First-principles data

With r2SCAN+rVV10, we obtain for monoclinic Cs₃(SeH)Se in P2₁/c a depth of the self-trapped hole's level of 0.59 eV and a hole self-trapping energy of 0.23 eV. Calculations on L-Mg₂NF with r2SCAN+rVV10 yield a depth of the self-trapped hole's level of 1.25 eV and a hole self-trapping energy of 0.323 eV. With DFT-r2SCAN, we obtain for tetragonal Ba₃SiO₅ (tribarium silicate) in I4/mcm a depth of the self-trapped hole's level of 1.26 eV, a hole self-trapping energy of 0.50 eV and a depth of the level of a hole self-trapped on O of 1.26 eV. Calculations on CuTaO3 in C2/m with DFT-r2SCAN yield a depth of the self-trapped hole's level of 0.70 eV and a hole self-trapping energy of 0.33 eV. Calculations on hexagonal Sr₃Ta₆Si₄O₂₆ in P6̄2m with DFT-r2SCAN yield a depth of the self-trapped hole's level of 2.60 eV and a hole self-trapping energy of 1.06 eV. With DFT-r2SCAN, we obtain for tetragonal Sr₃Al₂O₆ (tristrontium aluminate) in I4/mmm a depth of the self-trapped hole's level of 0.96 eV and a hole self-trapping energy of 0.256 eV. Calculations on tetragonal LiScO₂ (lithium scandium oxide) in I4₁/amd with DFT-r2SCAN yield a depth of the self-trapped hole's level of 1.51 eV, a hole self-trapping energy of 0.43 eV and a depth of the level of a hole self-trapped on O of 1.51 eV. Calculations on Cs3Ta(O2)4 in I-42m with DFT-r2SCAN yield a depth of the self-trapped hole's level of 2.61 eV, a hole self-trapping energy of 1.22 eV and a depth of the level of a hole self-trapped on O of 2.61 eV. Calculations on β-cristobalite SiO2 in I-42d with DFT-r2SCAN yield a depth of the self-trapped hole's level of 2.19 eV and a hole self-trapping energy of 0.81 eV. Calculations on hexagonal La₂Si₃O₉ in P6₃/m with DFT-r2SCAN yield a depth of the self-trapped hole's level of 2.12 eV and a hole self-trapping energy of 0.763 eV. With DFT-r2SCAN, we obtain for orthorhombic Y₂(SeO₄)₃ (yttrium(III) selenate) in Pbcn a depth of the self-trapped hole's level of 2.78 eV and a hole self-trapping energy of 1.076 eV. With DFT-r2SCAN, we obtain for RbSbClF3 in Pbca a depth of the self-trapped hole's level of 2.89 eV and a hole self-trapping energy of 1.24 eV. With DFT-r2SCAN, we obtain for orthorhombic MgZnSnO₄ in Imma a depth of the self-trapped hole's level of 1.70 eV and a hole self-trapping energy of 0.583 eV. With DFT-r2SCAN, we obtain for Ba2HfO4 in I4/mmm a depth of the self-trapped hole's level of 1.42 eV and a hole self-trapping energy of 0.452 eV. Calculations on orthorhombic Sb(BF₄)F₄ in Cmcm with r2SCAN+rVV10 yield a depth of the self-trapped hole's level of 5.22 eV and a hole self-trapping energy of 2.028 eV. Calculations on orthorhombic Sr₂ZnS₃ in Pnma with r2SCAN+rVV10 yield a depth of the self-trapped hole's level of 0.48 eV and a hole self-trapping energy of 0.03 eV.